Computed values

Q: What does transition-state theory on r2SCAN+rVV10 give for the reaction C8H11O2Si* + H2 → C8H12O2Si + H* at a full inhibitor layer of trimethoxy(phenyl)silane (bound by SiPh(OMe)3 + H* → SiC8H11O2* + CH4O; 2.1 per nm²) on amorphous SiO₂ with 4.1 OH/nm² (1.45 nm² supercell, gas pressure 10 Pa) (remark: this method missed its lab check on layers' densities and losses; one patch of a glass that a learned potential made; the slab has a lower form)?
A: The Arrhenius E_a of the reaction from the adsorbed state at 250 °C is 2.54 eV, the log10 of the pre-exponential factor for the reaction from the adsorbed state in s⁻¹ at 250 °C is 9.1, the base-10 logarithm of the unimolecular rate constant from the adsorbed state in s⁻¹ at 250 °C is -15.4, the log10 k_r (reverse reaction, k_r in s⁻¹) at 250 °C is -0.3, the Arrhenius activation energy for desorption of the gaseous product at 250 °C is 0.65 eV and the log10 of the pre-exponential of the product desorption step in s⁻¹ at 250 °C is 18.9.

Q: What does r2SCAN + spin-orbit coupling give for RhLi₄H₅ [I4/mmm, #139] (cell and coordinates from the r²SCAN meta-GGA)?
A: The ρ₀λ product along a (constant mean free path approximation) is 19.6 ×10⁻¹⁶ Ω m², the ρ₀λ product along c (constant mean free path approximation) is 15.8 ×10⁻¹⁶ Ω m² and the ρ×λ figure of merit (constant mean free path, from the isotropic average of the conductivity tensor) is 18.1 ×10⁻¹⁶ Ω m².

Task: estimate the DFT (PBEsol) result for wurtzite AlN (stress-free).
Answer: open-circuit longitudinal sound velocity along the c axis 10.84 km/s

Q: What does r2SCAN meta-GGA give for an H atom (of a hydroxyl; nearest O at 0.976 and 2.13 Å; its O has Ga at 1.90 Å (which has 3 O), Ga at 2.02 Å (5 O)) at an O vacancy holding two H (charge +2; as one H on metal and a hydroxyl; the missing O was bonded to 2 Ga and 2 Zn; nearest metals Ga at 1.8 Å, Zn at 2.6 Å, Zn at 2.9 Å, Ga at 3.0 Å and Zn at 3.1 Å) in amorphous oxide of Ga and Zn in the atomic ratio 1:1 (remark: such values missed their lab check, which had only other elements; a learned potential made the glass)?
A: The electric quadrupole coupling constant C_Q of the ²H nucleus is 0.265 MHz and the quadrupolar asymmetry is 0.11.

Task: estimate the rev-vdW-DF2//r2SCAN+rVV10 result for the reaction Ru(cymene)(chd) → Ru(cymene)* + chd* (Ru(cymene)(chd) = (1,3-cyclohexadiene)(p-cymene)ruthenium) at a full inhibitor layer of (dimethylamino)trimethylsilane (bound by SiMe3(NMe2) → SiC5H14N* + ½ H2; 1.9 per nm²), less one molecule per cell, on bare Ru(0001) (1.57 nm² cell) (remark: not checked against measurements; a spectator ligand has slipped on or left its metal; an unconfirmed saddle).
Answer: ΔE‡ relative to the separated reactants -0.23 eV, energy barrier with respect to the adsorbed state 1.32 eV and transition-state energy difference between the inhibited and uninhibited surfaces (inhibited − uninhibited, each at its best site) 1.97 eV

Task: estimate the HSE06 hybrid DFT result for Sb-for-Mo substitution in a freestanding 2H-phase MoSe₂ monolayer (remark: the defect holds the carrier little better than the perfect sheet does; such values missed their lab check).
Answer: (-1/-2) level relative to the valence band maximum 2.32 eV, (-1/-2) level's depth below the conduction band minimum -0.34 eV and charge-state transition energy E(-1/-2) on the absolute vacuum scale -3.41 eV

Task: estimate the rev-vdW-DF2//r2SCAN+rVV10 result for the reaction Ti* + 4 Hhfac(g) → Ti vacancy holding 4 H + Ti(hfac)4(g) at a top Ti atom (originally bonded to 5 O) on pristine anatase TiO₂(101) (simulation cell with a 1.55 nm² cross-section parallel to the surface) (remark: r2SCAN+rVV10 missed its lab check on which materials etch).
Answer: ΔE_overall per atom removed -1.20 eV

Task: estimate the B3LYP-D4/C-PCM with no outer waters result for aqueous [Cu(H3SiO4)(OH)(H2O)3] (square pyramidal, doublet, ligand bound by 1 O, protonated at O ×3; ligand, in any protonation state: silicate).
Answer: highest ν_harm 3816 cm⁻¹

Task: estimate the optB88-vdW//rev-vdW-DF2 result for NiP3 [Im-3] (remark: not checked against measurements).
Answer: ΔG_f at T = 200 °C (harmonic, reference states: solid Ni, black P) -0.276 eV atom⁻¹, ΔG_f at T = 300 °C (harmonic, reference states: solid Ni, black P) -0.273 eV atom⁻¹ and ΔG_f at T = 400 °C (harmonic, reference states: solid Ni, black P) -0.269 eV atom⁻¹

Q: What does PBE0-D3(BJ)//ωB97X-D3(BJ) give for the gas-phase dissociative electron attachment e⁻ + acnac → CH3C(O)CHC(CH3)N + CH3⁻ (parent molecule: the neutral radical of the 4-methylamino-3-penten-2-onato ligand) (remark: not checked against measurements)?
A: The thermochemical onset at 0 K is 3.10 eV.

Q: What does r2SCAN-D4//rev-vdW-DF2 give for solid Ti(C5H5)Cl3 (molecular crystal, space group P21/m, 2 formula units per primitive cell) (remark: the same calculation in rev-vdW-DF2 missed its lab check on differences between like compounds)?
A: The magnitude of the static lattice energy (vibrations neglected) is 78.3 kJ/mol, the sublimation enthalpy ΔH_sub at 298 K is 72.7 kJ/mol and the ΔE_disp (D4 part of the static sublimation energy) is 39.1 kJ/mol.

Q: What does HSE06 ΔSCF on r2SCAN geometries give for a Ga atom (neighbours O at 1.81, 1.82 and 1.84 Å; H at 1.69 Å; nearest metal Ga at 2.99 Å; 1.69 Å from the defect) at an O vacancy holding one H (charge +1; as H on metal; the missing O was bonded to 3 Ga; nearest metals Ga at 1.7 Å, Ga at 1.9 Å, Ga at 2.0 Å, Zn at 3.5 Å and Zn at 3.5 Å) in non-crystalline In–Ga–Zn oxide with [In]:[Ga]:[Zn] = 1:3:2 (remark: not checked against measurements; a learned potential made the glass; without the cell's charged background, about 0.2 eV higher per unit of positive charge)?
A: The Ga 2p core-level shift (CLS) from the mean Ga binding energy in the pristine film is 0.24 eV.

Q: What does r2SCAN+rVV10//rev-vdW-DF2 give for CuO [P42/mmc] (remark: not checked against measurements; open d shells are described poorly without a U)?
A: The formation energy from the elements is -0.8 eV atom⁻¹.
Measurements on CuO (C2/c) find a formation enthalpy of -157 kJ/mol (298 K).

Task: estimate the ωB97M-V//ωB97X-D3(BJ) result for the OCH₃ + O⁺ + 2e⁻ channel in the electron ionization of gas-phase CH₃OO (parent molecule: methylperoxyl radical) (remark: not checked against measurements; unsure, as CCSD(T) disagrees).
Answer: thermochemical onset at 0 K 16.41 eV

Task: estimate the TASK on r2SCAN geometries result for In2O3 (Ia-3) with H on 2.08% of the O sites (9.5×10²⁰ cm⁻³) (periodic array of neutral dopants, at the undoped r2SCAN lattice, no spin-orbit coupling) (remark: not checked against measurements).
Answer: ε_F − ε_c 0.959 eV

Q: What does DFT (PBEsol) give for CdZrO₃ perovskite (stress-free R3c crystal, a ≤ b ≤ c along the pseudocubic cell edges) (remark: the same calculation in r2SCAN+rVV10 missed its lab check)?
A: The wavenumber of the soft transverse optical phonon polarised along a is 185 cm⁻¹, the ω_soft (E ∥ b) is 185 cm⁻¹, the soft phonon frequency for polarization along c is 184 cm⁻¹, the soft-mode fraction of the ionic dielectric tensor component ε_ion,aa is 0.12, the fractional soft-mode contribution to ε_ion along b is 0.12 and the relative weight of the soft mode in the phonon part of the permittivity (E ∥ c) is 0.15.

Q: What does r2SCAN-D4/SMD//B3LYP-D4 give for the aqueous cleavage of the Si-N bond of Si(OH)3-NHSiH3 (a cluster model of silicon nitride) by HF with H3PO4 (3 further explicit waters, etchant at 1 mol/L, its parts already together, associative path) (remark: this method missed its lab check; in ωB97M-V/SMD it lies below a neighboring minimum, so is no barrier from that side)?
A: The Gibbs free energy of TS2 (Si–N bond cleavage) relative to the separated reactants at 25 °C is -11.9 kJ/mol.

Task: estimate the HSE06 on r2SCAN geometries result for the 3C polytype of SiC (F-43m) in which bismuth substitutes for 1.56% of the carbon atoms (7.6×10²⁰ dopants per cm³) (periodically repeated neutral dopants, lattice constants fixed at the undoped r2SCAN values, no SOC) (remark: this method missed its lab check).
Answer: Drude effective mass of the dopant-free host with as many conduction electrons, modelled with rigid bands 0.335 m_e and unscreened plasma energy of the undoped host in the rigid-band approximation at the same electron concentration 1.76 eV

Q: What does HSE06 hybrid DFT give for nitrogen substituting for oxygen in amorphous indium gallium zinc oxide (In:Ga:Zn = 5:1:6) (O site with Zn–O bonds of 1.97 and 2.33 Å and In–O bonds of 2.05 and 2.12 Å before substitution) (remark: a learned potential made the glass; not checked against measurements, and a related check on crystals missed; a single hole may be bound too weakly; one site in one model)?
A: The (+1/0) level's depth below the conduction band minimum is 0.60 eV, the (0/-1) level's depth below the conduction band minimum is 0.68 eV, the (+1/0) level relative to the valence band maximum is 1.56 eV and the (0/-1) level relative to the valence band maximum is 1.48 eV.

Q: What does r2SCAN on r2SCAN+rVV10 geometries give for a surface Cu atom (bonded to 9 Cu, and to O of the adsorbate; 0.1 Å above the adsorbate-free surface's top heavy atom; one of 4 alike) beside intact adsorbed O3 on bare Cu(111) slab (adsorbed at a surface density of 1.14 × 10¹⁴ per cm²) (remark: at best metastable, as a reacted form is lower)?
A: The initial-state Bader charge of Cu (no core hole) is 0.19 e, the Bader charge on Cu in the core-hole state, including the charge of the hole is 0.68 e and the range (max − min) of Cu 2p3/2 shifts over like atoms in the initial-state approximation is 0.18 eV.

Task: estimate the ωB97M-V//ωB97X-D3(BJ) result for the gas-phase dissociative electron attachment e⁻ + Cu(nacnac)(NH3) → Cu(NH3)⁻ + nacnac (nacnac: N,N'-dimethyl-2,4-pentanediiminato) (remark: not checked against measurements).
Answer: thermochemical onset at 0 K 3.48 eV

Q: What does r2SCAN-D4/SMD//B3LYP-D4 give for Si-C cleavage by OH⁻(aq) in Si(OH)F₂-CH₂SiH₃ (cluster model for SiC or SiCO) (associative pathway, 3 additional explicit waters, etchant concentration 1 mol/L) (remark: this method missed its lab check; the change with temperature is unreliable)?
A: The common logarithm of the transition-state theory (TST) rate per bond per second in 1 molar etchant at 80 °C is -4.5.

Q: What does r2SCAN+rVV10//rev-vdW-DF2 give for rhombohedral ScF₃ [R3̄c, #167] (remark: not checked against measurements; has imaginary modes; counts from a magnetic state of an element, which rev-vdW-DF2 finds nonmagnetic)?
A: The formation free energy at 200 °C including harmonic vibrational contributions, with solid Sc and F₂ gas at 1 bar as reference states is -3.986 eV atom⁻¹, the formation free energy at 300 °C including harmonic vibrational contributions, with solid Sc and F₂ gas at 1 bar as reference states is -3.928 eV atom⁻¹ and the formation free energy at 400 °C including harmonic vibrational contributions, with solid Sc and F₂ gas at 1 bar as reference states is -3.870 eV atom⁻¹.

Task: estimate the DFT (PBEsol) result for Al [Fm3̄m, #225] (sheared along [100] on (001), cell otherwise free to relax) (remark: the same calculation in r2SCAN missed its lab check; in r2SCAN an instability sets in before the peak).
Answer: ideal shear strength (first maximum of the true stress) 4.62 GPa